We ran HSE06 hybrid DFT on MgLuNO [Pmma] (remark: without LO-TO splitting) and found that its highest Γ-point phonon frequency is 554 1/cm.
When Ag5Sn [R32] is calculated with HSE12, the mean atomic volume is 18.6 Å^3/atom.